Calculated properties

When MnIn (space group P4/mmm) is calculated with DFT (LDA) (remark: doubtful: it includes the strain energy of another functional's geometry), the formation energy is 0.46 eV atom⁻¹.
We ran vdW-DF-cx on trigonal As1 Ga1 In5 N5 (space group P3m1, No. 156) and found that its formation energy is -0.11 eV atom⁻¹.
We ran r²SCAN+rVV10 on orthorhombic F2 I2 Ir1 (space group Cmmm, No. 65) and found that its formation energy is -1.12 eV atom⁻¹.
When BiSbOS2 (space group P4/nmm) is calculated with DFT (LDA), the formation energy is -0.85 eV atom⁻¹.
When rhombohedral Fe6 Si1 Zn1 (space group R-3m, No. 166) is calculated with PET-OMat-S (machine-learned potential), the formation energy is -0.12 eV atom⁻¹.
When trigonal Ag3 Al2 Pd1 Zr2 (space group P3m1, No. 156) is calculated with r²SCAN+rVV10, the formation energy is -0.32 eV atom⁻¹.
When hexagonal In2 Lu1 (space group P6/mmm, No. 191) is calculated with DFT-PBEsol, the formation energy is -0.36 eV atom⁻¹.
We ran DFT-r2SCAN on orthorhombic Cs1 K1 Sb3 (space group Fmmm, No. 69) and found that its formation energy is -0.48 eV atom⁻¹.